[r²SCAN+rVV10] ML ZrSe2/Zn(10-10) interface: ΔE_vac on adding the sheet = 0.719 eV
[r²SCAN+rVV10] ML BiOCl/Cd(10-10) interface: ΔE_vac on adding the sheet = 0.249 eV